DFT results

Calculations on Si substituting for Ga in ScAuGa in P-6m2 (1 in 12) with r2SCAN+SOC (remark: doubtful: it includes the strain energy of another functional's geometry) yield a substitution energy of 0.04 eV.

With r²SCAN, we obtain for substitutional Ir on the Ta site (Ir_{Ta}) in trigonal TaSi2 in P3_212, no. 153 (1 out of 9) a substitution energy of 1.42 eV.

Calculations on Ni substituting for Cu in PuCu2Si2 in I4/mmm (1 in 10) with HSE06 (remark: not the ground state) yield a density of states within about 0.4 eV of the Fermi level of 0.234 states/eV per atom, a spin polarisation near the Fermi level of 4.32 %, a net spin moment of the cell of 24.99 μB and a largest spin moment on one atom of 4.744 μB.

Calculations on a neutral Si-on-Cu antisite (Si_{Cu}) (site 2 of 3) in trigonal Sr2NiCu3Si2 in P3m1, no. 156 (32 atoms/cell) with HSE12 yield a density of states within about 0.4 eV of the Fermi level of 0.249 states/eV per atom.

Calculations on a (0001)-oriented rhombohedral Pd6Ga8Al surface in R-3, no. 148 (thickness t = 10.3 Å) with MACE-MPA-0 (machine-learned potential) yield a surface energy of 0.94 J/m².

Calculations on a (11-20)-oriented slab of BaAuSn (t ≈ 12 Å, outermost Sn atoms replaced with Pb) with PBEsol yield a mean distance to the nearest neighbour of 2.981 Å, a height between the outermost atoms of 10.44 Å and a distance from a replaced site to the nearest atom of the rest of the film of 2.800 Å.

Calculations on a neutral H interstitial (H_{i}) in cubic NaCaIrH6 in F-43m, no. 216 (72-atom simulation cell, with respect to the elemental phases) with HSE06 (remark: doubtful: it includes the strain energy of another functional's geometry) yield a formation energy of 2.60 eV.

Calculations on the (010) surface of LaSbP2 in Cm (7.9 Å film) with PBEsol+D3(BJ) yield an ionization potential of 4.46 eV.